## Sn3Ge2SiN8 (R3m)
optPBE-vdW results
hole mass (harmonic mean over directions): 0.689 m_e

## Nb2BC (Amm2)
r2SCAN results
volume: 10.9 Å³/atom

## B2Al3P3Sb2 (R3m)
PBEsol results
density of states within about 0.2 eV of the Fermi level: 0.145 states/eV per atom

## La2AlNiO6 (C2/m)
r2SCAN+rVV10 results
largest spin moment on one atom: 0.901 μB

## CTe2 (Pa-3)
vdW-DF2 results
calculated band gap: 1.38 eV

## WMnFeAl (F-43m), +2% biaxial strain in the (001) plane
optB88-vdW results
density of states within about 0.2 eV of the Fermi level: 0.230 states/eV per atom
mean Fermi velocity: 2.094 10⁵ m/s
energy relative to the unstrained cell: 14.15 meV/atom
mean in-plane stress, positive in tension: 8.848 GPa

## MgCd2Zn5O8 (P3m1)
PET-OMat-S+D3(BJ) (machine-learned potential) results
bulk modulus: 119 GPa

## NiAs-type ScTe
HSE06 results
lowest optical phonon at the zone centre (negative if imaginary): 121.7 cm⁻¹

## Pd3Ni3GeSi2 (P-6)
BEEF-vdW results
volume: 13.3 Å³/atom

## CoP2O6 (P-31m)
r2SCAN results
remark: not the ground state
density: 4.634 g/cm³
mean distance to the nearest neighbour: 1.745 Å
lattice constant a: 4.483 Å
lattice constant c: 4.465 Å
mean distance from the P site to its 6 nearest neighbours: 1.699 Å

## Zn2Ge2P3Sb (C2), -2.4% uniaxial strain along [010]
HSE06 results
volume: 21.8 Å³/atom

## CsCuCl2 (P4/nmm)
r2SCAN results
mean electron effective mass: 0.34 m_e